Simulation summary

Q: What does r²SCAN molecular dynamics give for the recoil ejection of SiF from the surface of F/Si(100)-(2×1) (two F per dimer, one on each atom) (whole-group recoil of SiF (3 Si-Si bonds to the surface, Si depth 1.51 Å below the highest atom), polar angle 50° from the outward normal, random unblocked azimuth, 1.18 nm² cell, 0 K) (remark: not checked against measurements)?
A: The outward kinetic energy left to the SiF2 once it has escaped (estimated after a recoil of 8.608 eV) is 0.59 eV, the outward kinetic energy left to the SiF2 once it has escaped (estimated after a recoil of 10.91 eV) is 1.37 eV and the outward kinetic energy left to the SiF2 once it has escaped (estimated after a recoil of 14.04 eV) is 2.15 eV.